DFT results

subsurface oxygen occupying an interstitial position in Al-terminated NiAl(100) (the most weakly bound atom of an adsorbed layer of 4.5 O atoms/nm² (3 per cell), with the others left on the surface, most stable site 2.15 to 4.3 Å deep) was studied in rev-vdW-DF2 (remark: the layer reconstructs the surface, and other reconstructions may be lower; metastable, as a structure with a displaced host atom lies lower), where its greatest distance moved by a host atom under the combined influence of the cell's O atoms equals 1.93 Å and its energy needed to deform the host lattice to accommodate all O atoms in the cell equals 2.34 eV.